{"formula": "ordered Mg₀.₂₅Hg₀.₇₅Te(110)", "sg": "P4̄3m, cubic", "case": "MgHgTe₂ termination above Hg₂Te₂, from the bulk band edges", "xc": "HSE06", "IP [eV]": 5.47}
{"formula": "cubic barium yttrium tantalate(110)", "case": "2 O termination above Ba₂YTaO₂, from the bulk band edges", "xc": "HSE06", "IP [eV]": 6.59}
{"formula": "CrBaP₂O₇(001)", "sg": "P1̄, triclinic", "case": "BaO termination above PO₂, from the bulk band edges", "xc": "r2SCAN+U", "IP [eV]": 4.14}
{"formula": "DyP₅(101̄)", "sg": "P2₁/m, monoclinic", "case": "P termination above DyP₂, from the bulk band edges", "xc": "HSE06", "remark": "4f levels left out", "IP [eV]": 5.25}
{"formula": "KLiZnP2O7", "sg": "Pmc21", "case": "(110) surface, ending in half a plane of K over 2 O, from the bulk band edges", "xc": "r²SCAN", "IP [eV]": 6.70}
{"formula": "Y₁₅GdO₂₄(211̄)", "sg": "C2, monoclinic", "case": "3 O termination above 3 O, 3 O, 3 O and GdY₅, from the bulk band edges", "xc": "HSE06", "IP [eV]": 6.82}
{"formula": "strontium thiogallate(010)", "sg": "Cccm, orthorhombic", "case": "half a layer of Sr termination above S, from the bulk band edges", "xc": "r²SCAN", "IP [eV]": 4.60}
{"formula": "BaCo2V2O8", "sg": "I41/acd", "case": "(101) surface, ending in O (out of CoO2) over CoO (out of CoO2) and O, from the bulk band edges", "xc": "r2SCAN+U", "IP [eV]": 6.35}